First-principles data

With HSE06 on r2SCAN geometries, we obtain for an O atom (bonded to 3 In and 1 Zn; to 3 In without the defect; 3.58 Å from the defect) at an O vacancy holding two H (charge 0; as two H on metals; the missing O was bonded to 3 In and 1 Zn; nearest metals In at 2.0 Å, In at 2.5 Å, Zn at 2.5 Å, In at 2.7 Å and In at 2.8 Å) in amorphous mixed oxide of indium, gallium and zinc in the atomic proportions 5:1:3 (remark: such values missed their lab check; a learned potential made the glass; includes a lasting rearrangement of the glass; the sign means little, as η is near 1) a quadrupole coupling C_Q of ¹⁷O of 4.01 MHz. Calculations on V_{O}-C_{Si} in α-quartz SiO2 (charge -1, spin 1/2, about C1 symmetry, nucleus: Si with 4 O at 1.60 to 1.64 Å, 2.78 Å from the atom with the most spin) with r2SCAN on HSE06 geometries yield a net spin on the atom (in its Voronoi cell) of 0.016 electrons. With r2SCAN, we obtain for wurtzite GaN doped with Mg on 12.5% of cation sites and charge-compensated by vacancies on 4.17% of the N sites (cell and ions relaxed to zero stress, single Ga42Mg6N46 SQS cell) (remark: not checked against measurements) an electromechanical coupling kt² of 3.0 %. Calculations on the etch step (*Si)3Si• + BCl3(g) → (*Si)3SiCl + BCl2(g) (the dangling bond taking Cl from BCl3) on Si(111):H (1 H per top Si) (simulation box with 1.15 nm² in-plane area) with HSE06-D3(BJ)//r2SCAN+rVV10 (remark: this method missed its lab check on barriers; semilocal DFT tends to lower or remove radicals' barriers) yield a transition-state energy (relative to the separated reactants) of 0.65 eV and a reverse barrier (from the adsorbed products) of 0.13 eV. Calculations on thermal ALD of TaSi2 on Si-terminated TaSi2(10-12) from TaBr5, then SiH4, then H2 (doses: 10 Pa for 2 s then 100 Pa for 10 s then 100 Pa for 10 s, with 5 s purges) with a mean-field microkinetic model on RPBE//rev-vdW-DF2 (worse than guessing on published processes) (remark: this model missed its lab check; some by-products' volatility is assumed; saturation is unsure, as dense layers rebuild the surface; no growth of TaSi2; that may be false, as this functional puts deposition too far uphill) yield a net Si growth per cycle (400 °C) of 0.13 atoms/nm² and a net Ta growth per cycle (400 °C) of 0.067 atoms/nm². Calculations on V_{O} in monoclinic HfO2 (P21/c, no. 14) (charge -2, spin 1, on the O site with 4 Hf at a mean 2.20 Å, about C1 symmetry, nucleus: Hf with 6 O at 2.05 to 2.29 Å, 3.3 Å from the atom with the most spin) with DD-PBE0 on HSE06 geometries (remark: hardly checked against measurements for such a metal; the ground state is unsure; the orbital term is left out, and may be large; the isotropic part lacks core polarization) yield an isotropic ¹⁷⁷Hf hyperfine coupling a of -4.65 MHz and an axial ¹⁷⁷Hf hyperfine coupling b (A∥ = a + 2b) of -1.55 MHz. With r2SCAN, we obtain for GaN, layered hexagonal, buckling suppressed by constraint, Zr dopant on 6.25% and compensating V_cation on 2.08% of cation sites (cell and ions relaxed to zero stress, single Ga44Zr3N48 SQS cell) (remark: not checked against measurements) an energy relative to the wurtzite phase of 386.4 meV per formula unit. With PBEsol on rescaled r2SCAN geometries, we obtain for a freestanding 0.63-nm-thick (0001)-oriented thin film of VSi2 (P6222, no. 180) (number of atomic layers N = 3) a largest atomic magnetic moment of 1.09 μB, a lowest atomic magnetic moment (negative if opposed to the largest) of -0.01 μB and a net sum of the atomic magnetic moments (per 9-atom cell) of 2.38 μB. With optB88-vdW//r2SCAN+rVV10, we obtain for the reaction RuCp2 → C10H9Ru* + H* (by C-H scission, with the H going to the surface's N; RuCp2 = bis(cyclopentadienyl)ruthenium) at a full inhibitor layer of bis(dimethylamino)dimethylsilane (bound by SiMe2(NMe2)2 → SiC4H12N* + C2H6N*; 1.1 per nm²) on clean TiN(100) surface (1.78 nm² of surface per supercell) (remark: not checked against measurements; its electronic state is in doubt) an activation barrier (from the adsorbed state) of 1.64 eV. With ωB97M-V/C-PCM//B3LYP-D4, we obtain for HF-mediated Si–N bond breaking with H3O⁺ participation in the Si(OH)F2-NHSiH3 cluster model of SiN_x in aqueous media (microsolvated by 3 additional H2O, c(preassociated etchant) = 1 mol/L, associative path) (remark: this method missed its lab check; the change with temperature is unreliable; ωB97M-V's Si-N barriers are far below those from measured etch rates) a log10 of the Eyring rate per bond in s⁻¹ (80 °C, 1 mol/L of preassociated etchant) of 3.4. With HSE06, we obtain for YNiGe3 (Cmmm, no. 65) (relaxed using the r2SCAN functional, a the shortest axis and b the longest) a mean Fermi velocity of 8.83 ×10⁵ m/s. With ωB97M(2)//PBE0-D3(BJ), we obtain for the gas-phase reaction Hf(MeCp)(OEt)3 → Hf(MeCp)(OEt)2 + OEt (remark: not checked against measurements) a bond dissociation enthalpy at 298 K of 471.3 kJ/mol. With LAK on r2SCAN geometries, we obtain for an O atom (bonded to 2 In and 1 Ga; 2.60 Å from the defect) at an O vacancy holding one H (charge -1; as H on metal; the missing O was bonded to 1 In, 1 Ga and 2 Zn; nearest metals In at 1.8 Å, Zn at 2.0 Å, Zn at 2.3 Å, Ga at 2.7 Å and Ga at 3.5 Å) in amorphous mixed oxide of indium, gallium and zinc in the atomic proportions 2:1:1 (remark: such values missed their lab check; a learned potential made the glass; it may ionize in a larger cell; metals trap two of the electrons, and in HSE06 such forms are almost never as stable as charge +1; the sign means little, as η is near 1) a quadrupole coupling C_Q of ¹⁷O of -3.30 MHz. Calculations on the reaction CH3CH2CHC* → CH3CHCHC* + H* on Si-terminated NbSi2(10-12) with r2SCAN+rVV10//rev-vdW-DF2 (remark: not checked against measurements) yield a reaction energy (each species adsorbed separately) of -0.36 eV. With rev-vdW-DF2//r2SCAN+rVV10, we obtain for the etch step *ReF3 + *F → ReF4(g) (the Re is an adatom, and takes F from the terrace) on Re(0001) with 8.6 F per nm² on its terrace (1.05 nm² cell) (remark: not checked against measurements; the open-shell product is less sure) an overall barrier (largest rise from any state to a later one, desorption included) of 3.68 eV. With r2SCAN+rVV10 on rev-vdW-DF2 geometries, we obtain for an ordered monolayer of the alkyne C8H6 (R-C≡CH → RCC* + ½ H2, R = phenyl) on bare W(110) (4.04 molecules per nm², 2 per cell) (remark: not checked against measurements) a reaction energy per molecule (from the uncoated surface and the gas, negative if favourable) of -4.40 eV and a work function of the uncoated surface of 5.02 eV.